DFT results

PBEsol predicts that a V_Lu-C_i pair in LuSi (Cmcm, #63) (in a hole beside the vacant site) (remark: not checked against measurements; probably only metastable against splitting into two defects) has an E_f − E_f,min for C sites, Lu-rich limit bounded by zero native defect formation energy of 6.04 eV, an E_f − E_f,min for C sites, Si-rich limit bounded by zero native defect formation energy of 1.43 eV and a defect formation energy relative to the lowest-energy C site, with chemical potentials halfway between their extremes of 3.20 eV. r2SCAN gives C on Si's site in NbSi2 (P6222) (remark: not checked against measurements; only metastable, as the same atoms are lower as a pair) an E_f − E_f,min for C sites, Nb-rich limit bounded by zero native defect formation energy of 0.16 eV and an E_f − E_f,min for C sites, Si-rich limit bounded by zero native defect formation energy of 2.67 eV.